Calculated properties

GGA-PBEsol gives monoclinic (P21/c) Hf0.5Zr0.5O2 with La on 12.5% of the cation sites and F on 6.25% of the anion sites (stress-free, one quasi-random Hf14Zr14La4O60F4 cell) a ⟨ε^S⟩, static relative permittivity of 20.5, a lowest principal low-frequency permittivity at constant strain, electronic plus ionic of 18.3, an intermediate principal static dielectric constant at constant strain of 20.2 and a highest principal static relative permittivity at constant strain of 23.0.
DLPNO-CCSD(T)/CBS//B3LYP-D4 plus ωB97M-V/SMD solvation with no outer waters and a literature proton hydration energy gives the aqueous deprotonation step [AsO2(C2H3O2)(OH)]⁻ → [AsO3(C2H3O2)]²⁻ + H⁺ (ligand, in any protonation state: acetate) (remark: the same calculation in ωB97M-V/SMD missed its lab check; the method's mean absolute error on like measurements is 4.4 log units) an acid dissociation constant (pKa) at 25 °C of 13.8.
r2SCAN molecular dynamics gives the recoil ejection of O from the surface of reconstructed adsorbate-free β-Ga2O3(010) (one trajectory with 8.658 eV imparted along the outward normal to O lying 1.53 Å below the uppermost atom and held to the surface by 3 O-Ga bonds, 1.37 nm² surface cell at 0 K) a F_restoring on O at t = 5.49 fs of 7.36 eV/Å, a F_restoring on O at t = 12.27 fs of 4.97 eV/Å, a F_restoring on O at t = 21.73 fs of 1.90 eV/Å, a F_restoring on O at t = 36.92 fs of 1.00 eV/Å, a F_restoring on O at t = 56.79 fs of 0.37 eV/Å and a F_restoring on O at t = 77.79 fs of 0.35 eV/Å.
DD-r2SCAN gives the Re_In defect in InP (total spin moment of 2 μB in the +2 charge state and 1 μB in the +1 charge state) (remark: from an extrapolated curve; such barriers missed their lab check, and real ones can be far lower) an Eb,n (classical, CC diagram, q = +2 before capture) of 2.35 eV.
r²SCAN gives a Zn atom (bonded to 4 O at 1.93 to 2.08 Å) in amorphous In-Ga-Zn-O (In:Ga:Zn = 1:1:4) (pristine structure from quench run 5) (remark: such values missed their lab check; a learned potential made the glass) a zinc-67 quadrupolar coupling C_Q of -17.0 MHz and a quadrupolar asymmetry parameter ηQ of 0.59.
scalar-relativistic PBE0 gives a pair of neutral Ta and Hg atoms in vacuum (lowest-energy electronic solution found, classical scattering integral over the repulsive part of the pair potential, energy as ECM) (remark: not checked against measurements) a diffusion cross section at 100 eV of 5.66 Å², a diffusion cross section at 300 eV of 3.73 Å², a diffusion cross section at 1000 eV of 2.23 Å² and a diffusion cross section at 3000 eV of 1.31 Å².
r2SCAN+rVV10 predicts that the band of the Al-O stretch of OH bonded to two Al and Hf (mixed with the Al-O stretch of OH bonded to two Al; one mode per cell) at the reacting site after the step O-H* + O-Hf(OH)3* → (O)2Hf(OH)2* + H2O (earlier: HfCl4 binds at O-H and loses Cl as HCl, then H2O replaces the grafted group's Cl with OH, releasing HCl (three times)) on hydroxylated α-Al2O3(0001) with a bridging OH density of 15.3 nm⁻² (simulation cell of 1.4 nm²) (remark: the product may have lower forms) has a ⟨d⟩ of the stretching bonds of 1.839 Å and a Cartesian force constant of the bonded pair projected onto the bond axis of 8.8 eV/Å².
r²SCAN gives an O atom (bonded to 2 In and 2 Zn; 2.97 Å from the defect) at an O vacancy holding one H (charge +1; as H on metal; the missing O was bonded to 4 In; nearest metals In at 2.1 Å, In at 2.2 Å, In at 2.4 Å, In at 2.7 Å and Zn at 3.0 Å) in amorphous In-Ga-Zn oxide (In:Ga:Zn = 2:1:3) (remark: such values missed their lab check; a learned potential made the glass) a ¹⁷O NMR quadrupolar coupling parameter C_Q of -3.63 MHz and a quadrupolar asymmetry parameter ηQ of 0.31.